## tetragonal K2ZnH2Br2 (P4/mmm)
PBE+D3(BJ) results
me*: 0.48 m0

## orthorhombic Au3Cu4 (Imm2)
PBE results
remark: doubtful: it includes the strain energy of another functional's geometry
enthalpy of formation: 0.00 eV per atom

## Nowotny–Juza LiZnP
PBE+D3 results
hole conductivity effective mass (directional harmonic mean): 0.230 m0

## fluorite-type NiSi2
LDA results
lowest zone-centre optic mode frequency (negative when imaginary): 313.2 cm^-1

## orthorhombic HgZnPI (Pmm2)
PBEsol results
average volume per atom: 28.1 A^3/atom

## rhombohedral ordered Ge0.5Sn2.5C (R3m)
PBEsol results
enthalpy of formation: 0.51 eV per atom

## TiS2, atomically thin sheet
r2SCAN results
theoretical direct gap Eg,dir: 0.641 eV

## AlN, under uniaxial strain of +2% in the [0001] direction
GW (G0W0@LDA) results
theoretical direct gap Eg,dir: 5.665 eV
observed: unstrained AlN (2H, P63mc): band gap = 6.2 eV (300 K)